Simulation summary

Compound  System  Theory  Remark  Result
Al(CH3)2Cl adsorbed on the I-precovered (5.2 nm⁻²), Al/Sc-terminated Al3Sc(111) surface  1.16 nm² cell  rev-vdW-DF2  this method missed its lab check on clean surfaces; the layer rearranges into a higher form than its reference, and a lower one may exist; an adsorbed state may be short-lived  change in adsorption energy relative to the clean surface (positive = weaker binding) 0.55 eV
a-Al2O3 terminated by OH at an areal density of 7.2 nm⁻²  band of the Al-O stretch of OH bonded to Al and Hf (one mode per cell) at the reacting site after the step O-H* + HfCl4 → O-HfCl3* + HCl, 1.1 nm² cell  r²SCAN+rVV10  such values missed their lab check in r2SCAN+rVV10; one small patch, and a learned potential made the glass; other bonds also changed, which the equation doesn't show; the product may have lower forms  ν̃_harm 632 cm⁻¹; harmonic frequency with H replaced by D 605 cm⁻¹